DFT results

r2SCAN+rVV10 predicts that PH3 over fluorinated m-ZrO2(001) (7.5 F_br per nm²) (coverage 0.93 per nm², intact) has a deformation energy of the surface of 0.12 eV, a deformation energy of the adsorbate of 0.06 eV, an interaction energy of the deformed adsorbate and surface of -0.98 eV, a nonlocal dispersion term of the adsorption energy of -0.19 eV, a zero-point energy change on adsorption of 0.08 eV and a highest harmonic wavenumber of the adsorbate of 2472 cm-1.